Computed values

a free-standing (-101) film of 8 cation layers cut from monoclinic (P21/c) ZrO2, at +3% biaxial strain, bare by one-shot HSE06 on r2SCAN+rVV10 orbitals and geometries (remark: not checked against measurements; the k-mesh can miss a band edge) → EA (bulk band edge, mean of both faces) 1.90 eV
a free-standing (111) film of 5 cation layers cut from polar orthorhombic (Pca21) HfO2, polar axis c, with 4 H2O taken up on each face per 45 Å² cell by r2SCAN+rVV10 (remark: not checked against measurements; some molecules are loosely bound and turn easily; sensitive to the arrangement of H; the k-mesh can miss a band edge) → E_ea relative to the bulk conduction-band edge (positively polarised face) 0.01 eV, χ (bulk CBM, P⁻ surface) 1.77 eV
isolated TiO₂(112) slab of 3 cation layers cleaved from bulk anatase (I41/amd), clean slab by one-shot HSE06 on r2SCAN+rVV10 orbitals and geometries (remark: not checked against measurements; one-shot gaps come out too wide in this compound; the k-mesh can miss a band edge) → EA (bulk band edge, mean of both faces) 4.83 eV
free-standing (100) film of 8 cation layers cut from body-centred tetragonal (P42/mnm) GaN, 5.5 x 5.5 x 3.2 Å reference cell for hkl, uncovered surfaces by one-shot HSE06 on r2SCAN+rVV10 orbitals and geometries (remark: not checked against measurements; the k-mesh can miss a band edge) → EA (bulk band edge, mean of both faces) 3.33 eV
isolated slab with 5 metal-atom layers built from bulk P21/c Hf₀.₅Zr₀.₅O₂ in the (111) orientation, alternating Hf and Zr planes, 4 O adsorbed as peroxide on each surface per 49 Å² cell by r2SCAN+rVV10 (remark: not checked against measurements; the k-mesh can miss a band edge) → electron affinity from the bulk band edge for the surface with the higher vacuum level 4.13 eV, electron affinity from the bulk CBM at the surface with the lower vacuum level 3.99 eV
free-standing rock-salt (Fm-3m) AlN(110) slab with 9 cation layers, clean slab by r2SCAN+rVV10 (remark: not checked against measurements; the k-mesh can miss a band edge) → EA (bulk band edge, mean of both faces) -0.07 eV
free-standing rock-salt (Fm-3m) MgO(110) slab with 10 cation layers, 2×2 surface unit cell, area 50 Å², HF adsorbed on both sides, 2 on each by one-shot HSE06 on r2SCAN+rVV10 orbitals and geometries (remark: not checked against measurements; sensitive to the arrangement of H; the k-mesh can miss a band edge) → EA (bulk band edge, mean of both faces) 1.28 eV
unsupported 2-cation-layer slab model of the rutile (P42/mnm) GeO₂ (110) surface, clean slab by one-shot HSE06 on r2SCAN+rVV10 orbitals and geometries (remark: not checked against measurements; the k-mesh can miss a band edge) → EA (bulk band edge, mean of both faces) 5.46 eV
freestanding (011̄2)-oriented α-Al₂O₃ (corundum structure, R3̄c) film 8 cation layers thick, bare slab, lateral cell dimensions optimized, areas based on the original cut, indices in the 4.8 × 4.8 × 13.0 Å basis by r2SCAN+rVV10 (remark: not checked against measurements; the k-mesh can miss a band edge) → EA (bulk band edge, mean of both faces) 0.09 eV